Computed values

When Ti3PtN in #221 is calculated with r²SCAN, the titanium electric field gradient (V_zz) is -7.76 ×10²¹ V/m², the asymmetry parameter of the electric field gradient at Ti is 0.00, the absolute value of the nuclear quadrupole coupling constant of titanium is 46.3 MHz, the highest ν_NQR(Ti) is 9.93 MHz, the platinum electric field gradient (V_zz) is 0.00 ×10²¹ V/m² and the nitrogen electric field gradient (V_zz) is 0.00 ×10²¹ V/m².